The (001) facet of tetragonal AuPb₃ in I-42m was studied in r2SCAN+rVV10, where its work function φ equals 3.83 eV. The (010) facet of monoclinic Nb₄Ru in C2/m was studied in r²SCAN, where its work function φ equals 4.39 eV. Within r2SCAN+rVV10, the (001) facet of monoclinic Sc₃AsTe in P2₁/m is found to have a work function φ of 2.81 eV. Within GGA-PBEsol, the (311) facet of cubic Sc₂Ir₆B in Fm-3m is found to have a work function φ of 4.56 eV. Within r²SCAN, the (112) facet of tetragonal UIr₂Ge₂ in P4/nmm is found to have a work function φ of 4.17 eV. Within r²SCAN, the (021) facet of orthorhombic Ba₆Ag₂Zn in Fmmm is found to have a work function φ of 2.52 eV. The (110) facet of cubic Rh₃CdB in Pm-3m was studied in r²SCAN, where its work function φ equals 4.56 eV. The (110) facet of cubic Ta₃Al₂C in P4₁32 was studied in r²SCAN, where its work function φ equals 4.23 eV. Within r²SCAN, the (100) facet of monoclinic Ni₅Os₂ in C2/c (spin polarisation off) is found to have a work function φ of 4.69 eV. The (231) facet of tetragonal FePt₄ in I4/m was studied in r²SCAN, where its work function φ equals 5.15 eV. The (103) surface of GdPt2Si2 in P4/nmm was studied in r2SCAN+rVV10, where its work function φ equals 4.30 eV. Within r²SCAN, the (11-22) facet of MoFe₂ Laves phase in P6₃/mmc is found to have a work function φ of 4.34 eV. The (310) surface of Ba4ZnO in Immm was studied in r²SCAN, where its work function φ equals 2.34 eV. The (111) facet of orthorhombic Sr₂Ge₃ in Cmcm was studied in r²SCAN, where its work function φ equals 3.20 eV. Within r²SCAN, the (121) surface of MgAg3Al in P21/c is found to have a work function φ of 4.24 eV. The (001) facet of orthorhombic Y₂Ni₂Al in Immm (spin polarisation off) was studied in r²SCAN, where its work function φ equals 2.38 eV. The (105) facet of tetragonal Fe₃Pd₈ in I4/mmm was studied in r²SCAN, where its work function φ equals 4.50 eV. Within r²SCAN, the (110) facet of orthorhombic SrRh₂B₂ in Fddd is found to have a work function φ of 3.96 eV. The (131) facet of monoclinic Pd₅Te₆ in C2/m was studied in r²SCAN, where its work function φ equals 4.81 eV. The (201) facet of orthorhombic Fe₃B was studied in r²SCAN, where its work function φ equals 4.56 eV. Within r²SCAN, the (111) facet of Cu3Au-type Mn₃Sb is found to have a work function φ of 4.03 eV. The (201) facet of cubic SrPtGe in P2₁3 was studied in r2SCAN+rVV10, where its work function φ equals 3.57 eV. The (100) facet of orthorhombic Mg₆Au in Cmcm was studied in r²SCAN, where its work function φ equals 3.46 eV. The (010) facet of orthorhombic W₃B₂ in Cmmm was studied in r²SCAN, where its work function φ equals 4.71 eV. Within r2SCAN+rVV10, the (010) facet of monoclinic CuSn₂As₃ in Cc is found to have a work function φ of 4.71 eV. Within r²SCAN, the (120) facet of orthorhombic TaNiAl in Amm2 is found to have a work function φ of 4.44 eV. The (131) surface of PmHg2Te in Cmcm was studied in r2SCAN+rVV10, where its work function φ equals 3.52 eV. Within r²SCAN, the (10-11) surface of Na2ZnIn3 in R-3m is found to have a work function φ of 3.23 eV. The (112) surface of Y3Pd2Zn9 in Immm was studied in r²SCAN, where its work function φ equals 3.53 eV. The (100) facet of tetragonal AgSn₄Se₅ in I4/m was studied in r2SCAN+rVV10, where its work function φ equals 4.56 eV. The (001) facet of orthorhombic NbRuB in Pmma was studied in r²SCAN, where its work function φ equals 4.82 eV. The (116) surface of SrRh2P2 in I4/mmm was studied in r²SCAN, where its work function φ equals 3.48 eV.